First-principles data

Zn(NH3)CO3 in Pna21, valence-band holes
functional: HSE06 + spin-orbit coupling
S at carrier concentration 1e+18 cm⁻³ and T = 600 K: 791 μV/K
S at carrier concentration 1e+19 cm⁻³ and T = 600 K: 592 μV/K
S at carrier concentration 1e+20 cm⁻³ and T = 600 K: 395 μV/K
S at carrier concentration 1e+21 cm⁻³ and T = 600 K: 202 μV/K

MgAgAs-type LuNiSb
functional: HSE06 + spin-orbit coupling
number density of carriers of each sign without doping at 300 K: 6.3e+16 cm⁻³
number density of carriers of each sign without doping at 600 K: 3.5e+18 cm⁻³
number density of carriers of each sign without doping at 900 K: 1.7e+19 cm⁻³

GaAs3O9 in Cc
functional: r²SCAN
remark: without LO-TO splitting
highest phonon wavenumber at q = 0 (without LO–TO splitting): 1017 cm-1

AuAlSe2 in P42/m, valence-band holes
functional: HSE06 + spin-orbit coupling
S at carrier concentration 1e+18 cm⁻³ and T = 900 K: 661 μV/K
S at carrier concentration 1e+19 cm⁻³ and T = 900 K: 463 μV/K
S at carrier concentration 1e+20 cm⁻³ and T = 900 K: 269 μV/K
S at carrier concentration 1e+21 cm⁻³ and T = 900 K: 103 μV/K